First-principles data

Ba3CdPtO6 in R-3c by r2SCAN meta-GGA => number of electrons in occupied 5p states per Ba atom 5.9, centroid of the occupied Ba 5p PDOS (E_VBM = 0) -11.45 eV, number of electrons in occupied 4d states per Cd atom 9.9, centroid of the occupied Cd 4d PDOS (E_VBM = 0) -7.36 eV, number of electrons in occupied 5d states per Pt atom 7.7, centroid of the occupied Pt 5d PDOS (E_VBM = 0) -3.58 eV
TiCoSi in Pnma by r2SCAN meta-GGA => number of electrons in occupied 3d states per Ti atom 2.9, occupied Ti 3d band center relative to the Fermi level -2.05 eV, number of electrons in occupied 3d states per Co atom 8.0, occupied Co 3d band center relative to the Fermi level -2.15 eV, number of electrons in occupied 3p states per Si atom 3.2, occupied Si 3p band center relative to the Fermi level -3.65 eV
Ca2RhGa7 in P-4m2 by r2SCAN meta-GGA => number of electrons in occupied 4d states per Rh atom 8.5, occupied Rh 4d band center relative to the Fermi level -2.19 eV, number of electrons in occupied 4s states per Ga atom 1.1, occupied Ga 4s band center relative to the Fermi level -6.89 eV, number of electrons in occupied 4p states per Ga atom 2.3, occupied Ga 4p band center relative to the Fermi level -3.49 eV
Y3AuIn3Ge2 in P-62m by r2SCAN meta-GGA => number of electrons in occupied 5p states per In atom 2.2, occupied In 5p band center relative to the Fermi level -3.71 eV, number of electrons in occupied 4s states per Ge atom 1.3, occupied Ge 4s band center relative to the Fermi level -8.99 eV, number of electrons in occupied 4p states per Ge atom 3.0, occupied Ge 4p band center relative to the Fermi level -3.08 eV
CrRhAs in P-62m by r2SCAN meta-GGA => number of electrons in occupied 3d states per Cr atom 5.0, occupied Cr 3d band center relative to the Fermi level -1.92 eV, number of electrons in occupied 4d states per Rh atom 8.3, occupied Rh 4d band center relative to the Fermi level -3.05 eV, number of electrons in occupied 4s states per As atom 1.5, occupied As 4s band center relative to the Fermi level -12.54 eV
C11H15CuN3O5 in P-1 by r2SCAN+rVV10 => number of electrons in occupied 2p states per N atom 4.0, centroid of the occupied N 2p PDOS (E_VBM = 0) -5.51 eV, number of electrons in occupied 1s states per H atom 0.6, centroid of the occupied H 1s PDOS (E_VBM = 0) -6.52 eV, number of electrons in occupied 3d states per Cu atom 9.2, centroid of the occupied Cu 3d PDOS (E_VBM = 0) -2.31 eV
plutonium sesquiselenide (Pu2Se3) in Pnma by r2SCAN+rVV10 => number of electrons in occupied 6d states per Pu atom 2.1, number of electrons in occupied 5f states per Pu atom 5.3, occupied Pu 5f band center relative to the Fermi level -1.17 eV, number of electrons in occupied 4p states per Se atom 4.4, occupied Se 4p band center relative to the Fermi level -3.09 eV
RbNb3O6(TeO3)2 in Pbcm by r2SCAN meta-GGA => number of electrons in occupied 5p states per Te atom 1.8, centroid of the occupied Te 5p PDOS (E_VBM = 0) -3.99 eV, number of electrons in occupied 2p states per O atom 4.9, centroid of the occupied O 2p PDOS (E_VBM = 0) -2.28 eV
RaBeH4 in Ama2 by r2SCAN meta-GGA => number of electrons in occupied 1s states per H atom 1.2, centroid of the occupied H 1s PDOS (E_VBM = 0) -1.41 eV
TiBr4 in P21/c by r2SCAN+rVV10 => number of electrons in occupied 3d states per Ti atom 2.6, centroid of the occupied Ti 3d PDOS (E_VBM = 0) -1.74 eV, number of electrons in occupied 4p states per Br atom 5.3, centroid of the occupied Br 4p PDOS (E_VBM = 0) -1.34 eV
Pt2SnSb3 in Pm by r2SCAN meta-GGA => number of electrons in occupied 5d states per Pt atom 9.0, occupied Pt 5d band center relative to the Fermi level -3.97 eV, number of electrons in occupied 5s states per Sn atom 1.6, occupied Sn 5s band center relative to the Fermi level -7.14 eV, number of electrons in occupied 5p states per Sn atom 2.5, occupied Sn 5p band center relative to the Fermi level -3.06 eV
K2InCl4F in P4/mmm by r2SCAN+rVV10 => number of electrons in occupied 3p states per K atom 6.0, centroid of the occupied K 3p PDOS (E_VBM = 0) -11.35 eV, number of electrons in occupied 5s states per In atom 0.7, centroid of the occupied In 5s PDOS (E_VBM = 0) -5.78 eV, number of electrons in occupied 5p states per In atom 0.8, centroid of the occupied In 5p PDOS (E_VBM = 0) -2.66 eV